formula & functional & remark & result \\
\hline
Mo(110) on a polar orthorhombic hafnia-structured ZrO$_{2}$(210) substrate & r2SCAN+rVV10 with HSE06 band edges & - & Schottky barrier to the conduction band 1.80 eV \\
P6$_{3}$/mmc La(0001)/Fd-3m C(111) stack & r2SCAN+rVV10 with HSE06 band edges & this method failed a lab check: a barrier's change between two metals on one substrate & Schottky barrier to the conduction band 4.07 eV; Schottky barrier to the valence band 1.23 eV \\
Fm-3m Pt(100)/Pm-3m PbTiO$_{3}$(100) stack & r2SCAN+rVV10 with HSE06 band edges & this method failed a lab check: a barrier's change between two metals on one substrate & Schottky barrier to the conduction band 0.573 eV; Schottky barrier to the valence band 2.13 eV \\
P-6m2 NbN(10-10)/Fm-3m Li$_{2}$S(110) stack, lattice match 2 & r2SCAN+rVV10 with HSE06 band edges & this method failed a lab check: a barrier's change between two metals on one substrate & Schottky barrier to the conduction band 3.15 eV; Schottky barrier to the valence band 1.17 eV \\
P63/mmc TaS2(0001) on Pn-3m Cu2O(111) & r2SCAN+rVV10 with HSE06 band edges & this method failed a lab check: a barrier's change between two metals on one substrate & Schottky barrier to the conduction band 1.09 eV; Schottky barrier to the valence band 0.858 eV \\
Fm-3m NbN(100)/I4$_{1}$/amd ScVO$_{4}$(110) stack & r2SCAN+rVV10 with HSE06 band edges & this method failed a lab check: a barrier's change between two metals on one substrate & Schottky barrier to the conduction band 0.368 eV; Schottky barrier to the valence band 3.77 eV \\
Pmmn Ag$_{3}$Sn(100)/Cmcm KCuO$_{2}$(110) stack & r2SCAN+rVV10 with HSE06 band edges & this method failed a lab check: a barrier's change between two metals on one substrate & Schottky barrier to the conduction band 0.502 eV; Schottky barrier to the valence band 2.44 eV \\
Fm-3m Au(111) on R-3m RbNdSe2(10-14), fit 2 & r2SCAN+rVV10 with HSE06 band edges & this method failed a lab check: a barrier's change between two metals on one substrate; 4f levels left out & Schottky barrier to the conduction band 1.23 eV; Schottky barrier to the valence band 1.28 eV \\
P6$_{3}$/mmc Zr(0001)/R-3 Zn$_{2}$SiO$_{4}$(21-31) stack & r2SCAN+rVV10 with HSE06 band edges & this method failed a lab check: a barrier's change between two metals on one substrate & Schottky barrier to the conduction band 0.579 eV; Schottky barrier to the valence band 4.27 eV \\
Fm-3m Cu(100)/P2/c ScTaO$_{4}$(110) stack & r2SCAN+rVV10 with HSE06 band edges & this method failed a lab check: a barrier's change between two metals on one substrate & Schottky barrier to the conduction band 1.77 eV; Schottky barrier to the valence band 4.03 eV \\
P4$_{2}$/mnm IrO$_{2}$(101)/Pm-3m CsAu(110) stack & r2SCAN+rVV10 with HSE06 band edges & this method failed a lab check: a barrier's change between two metals on one substrate & Schottky barrier to the conduction band 0.190 eV; Schottky barrier to the valence band 0.880 eV \\
I4/mcm CuAl$_{2}$(211)/P-31m BaSb$_{2}$O$_{6}$(10-11) stack & r2SCAN+rVV10 with HSE06 band edges & this method failed a lab check: a barrier's change between two metals on one substrate & Schottky barrier to the conduction band 0.843 eV; Schottky barrier to the valence band 4.02 eV \\
Cmcm YGe(111)/P-3m1 CaZn$_{2}$P$_{2}$(0001) stack & r2SCAN+rVV10 with HSE06 band edges & this method failed a lab check: a barrier's change between two metals on one substrate & Schottky barrier to the conduction band 0.959 eV; Schottky barrier to the valence band 0.538 eV \\
Fm-3m ScS(100)/P2$_{1}$2$_{1}$2$_{1}$ BaSiO$_{3}$(001) stack & r2SCAN+rVV10 with HSE06 band edges & this method failed a lab check: a barrier's change between two metals on one substrate & Schottky barrier to the conduction band 1.12 eV; Schottky barrier to the valence band 5.34 eV \\
Fm-3m Cu(111)/P-3m1 BaMg$_{2}$As$_{2}$(0001) stack, lattice match 2 & r2SCAN+rVV10 with HSE06 band edges & this method failed a lab check: a barrier's change between two metals on one substrate & Schottky barrier to the conduction band 0.210 eV; Schottky barrier to the valence band 1.36 eV \\
Pnma PtSi(100) on I-4 Cu2ZnSnSe4(100) & r2SCAN+rVV10 with HSE06 band edges & this method failed a lab check: a barrier's change between two metals on one substrate & Schottky barrier to the conduction band 0.259 eV; Schottky barrier to the valence band 0.504 eV \\